First-principles data

According to PBE0-D3(BJ), gaseous VI2 has a central-atom-to-ligand V-I distance of 2.551 angstrom, a q(V) of the central atom, IAO of 0.95 e and an atoms-in-molecules (AIM) charge of the central V atom of 1.19 e.

At the r2SCAN+rVV10 level, the band of the Si-O stretch of OH bonded to Si (mixed with the motion of the slab's own bonds; 2 modes per cell) at the reacting site after the step Hf-O-H* + SiCl4 → Hf-O-SiCl3* + HCl (earlier: HfCl4 binds at O-H and loses Cl as HCl, then H2O replaces the grafted group's Cl with OH, releasing HCl (three times)) on OH-terminated α-cristobalite SiO2(101) with 4.9 single Si-OH groups per nm² (cell area 1.6 nm²) (remark: such values missed their lab check in r2SCAN+rVV10; the product may have lower forms) shows a lowest harmonic frequency in the band of 949 1/cm and a harmonic vibrational frequency of the band's highest mode of 979 1/cm.

According to HSE06 on r2SCAN geometries, a Zn atom (bonded to 4 O; 3.76 Å from the defect) at an O vacancy (charge 0; the missing O was bonded to 4 Zn; nearest metals Zn at 1.4 Å, Zn at 1.9 Å, Zn at 1.9 Å, Ga at 3.3 Å and Zn at 3.5 Å) in amorphous ternary oxide containing gallium and zinc in a mole ratio of 1 to 5 (remark: such values missed their lab check; a learned potential made the glass) has a ⁶⁷Zn NQCC (C_Q) of -19.9 MHz.

At the PBE0-D3(BJ)//ωB97X-D3(BJ) level, the gas-phase dissociative electron attachment e⁻ + Ir(MeCp)(C4H6) → Ir(MeCp)⁻ + 1,3-C4H6 (ligand: butadiene) (remark: not checked against measurements) shows a 0 K thermochemical threshold energy of 3.76 eV.

According to ωB97M-V/SMD//B3LYP-D4 with no outer waters, aqueous [Fe(H3SiO4)2(H2O)4]⁺ (octahedral, sextet, ligand bound by 2 O, protonated at O ×6; ligand, in any protonation state: silicate) has a HOMO energy of -10.976 eV, an E_LUMO (possibly a diffuse state) of -1.124 eV, a solvation free energy (continuum model) of -391.3 kJ/mol and a total dipole moment (COM origin) of 17.43 D.

At the r2SCAN-D4/SMD//B3LYP-D4 level, the aqueous cleavage of the B-O bond of B(OH)2-OSi(OH)3 (a cluster model of borosilicate glass) by HF with HCl (3 further explicit waters, etchant at 1 mol/L, its parts already together, associative path) (remark: this method missed its lab check; the change with temperature is unreliable) shows a log10 of the pseudo-first-order Eyring rate constant per bond in s⁻¹ at 80 °C and 1 mol/L preassociated etchant of 6.7.

According to ωB97M-V/C-PCM//B3LYP-D4, the aqueous reaction H2O + Si(SiH3)(OSiH3)3 → Si(OH)(OSiH3)3 + SiH4 (undissociated molecules at 1 mol/L in pure water, no explicit solvent) (remark: checked against only a few measurements) has a G(products) − G(reactants) at 25 °C of -129.7 kJ/mol.

At the optB88-vdW//rev-vdW-DF2 level, the SiClCH3* → SiCH3* + Cl* step on the Si-terminated PtSi(011) slab (axes b < a < c) (remark: not checked against measurements) shows an energy change of the surface reaction, each species adsorbed on its own of -0.39 eV.

At the ωB97M-V//ωB97X-D3(BJ) level, the gas-phase dissociative ionization e⁻ + SiOCl2 → SiCl2 + O⁺ + 2 e⁻ (remark: not checked against measurements) shows a 0 K thermochemical threshold energy of 19.14 eV.

At the PBE0-D3(BJ)//ωB97X-D3(BJ) level, the gas-phase dissociative ionization e⁻ + Rh(hfac) → Rh⁺ + hfac + 2 e⁻ (hfac: hexafluoroacetylacetonato) (remark: not checked against measurements; a ground state's spin is unsure; an atom's spin-orbit lowering may be too small) shows a 0 K thermochemical threshold energy of 11.17 eV.

At the transition-state theory with Eckart tunneling on ωB97M-V//ωB97X-D3(BJ) level, the gas-phase protolysis RuCp2 + N2H4 → Ru(NH2NH)Cp + CpH (remark: this method missed its lab check on rates; part of the path wasn't followed, so the barrier may be higher) shows a log10 of the high-pressure-limit rate constant (cm³ molecule⁻¹ s⁻¹) at 100 °C of -42.1, a log10 of the high-pressure-limit rate constant (cm³ molecule⁻¹ s⁻¹) at 200 °C of -36.1, a log10 of the high-pressure-limit rate constant (cm³ molecule⁻¹ s⁻¹) at 300 °C of -32.2 and a log10 of the high-pressure-limit rate constant (cm³ molecule⁻¹ s⁻¹) at 400 °C of -29.4.

According to r²SCAN, an O atom (bonded to 3 In and 1 Zn; 3.72 Å from the defect) at interstitial H (charge -1; as a hydroxyl; nearest metals In at 2.5 Å, In at 2.8 Å, In at 2.8 Å, In at 3.1 Å and In at 3.4 Å) in amorphous ternary oxide containing indium and zinc in a mole ratio of 2 to 1 (remark: not checked against measurements; a learned potential made the glass; metals trap two of the electrons, and in HSE06 such forms are almost never as stable as charge +1; includes a lasting rearrangement of the glass; without the cell's charged background, about 0.2 eV higher per unit of positive charge; with the core hole its sign may differ) has an O 1s BE shift (initial state only) vs. mean O BE of the defect-free film of 0.27 eV and an initial-state oxygen 1s core-electron binding energy minus that of the same atom without the defect of 0.04 eV.